Calculated properties

HSE06 predicts that cubic KNaSe (space group F-43m, cubic) (remark: doubtful: it includes the strain energy of another functional's geometry) has an energy of mixing from Na2Se and K2Se in the Fm-3m structure of 56.47 meV/atom.